Within LDA, ordered Ba$_{0.5}$Ca$_{0.5}$Se (P4/mmm, no. 123) is found to have an enthalpy of mixing ΔH$_{mix}$ from the Fm$\bar{3}$m end members BaSe and CaSe of 119.6 meV atom⁻¹.